4H-SiC in P63mc, interstitial Co, 4H polytype, charge +1, 2 unpaired electrons
functional: HSE06 (partly with r2SCAN force constants) + T-matrix
remark: not checked against measurements; the defect's scattering is probably a little low; a charged defect's resonance can depend on the cell's size; leaves out scattering by the defect's spin or reorientation
lowest resonant phonon-scattering frequency (sharp or broad, from the scattering phase shifts): 5.3 THz

ZnInGaO4 in R3m, Sc on Zn's site, ordered model, charge +1
functional: r2SCAN + T-matrix
remark: not checked against measurements; the defect's scattering is probably a little low; a charged defect's resonance can depend on the cell's size; the real, disordered material conducts heat much less well
lowest resonant phonon-scattering frequency (sharp or broad, from the scattering phase shifts): 3.0 THz